First-principles data

r2SCAN+rVV10 predicts that ZrTaWMo (space group Pm) has a calculated bandgap of 0.0 eV.

HSEsol gives HgPb3S3Se (space group Pmmm) a calculated bandgap of 0.0 eV.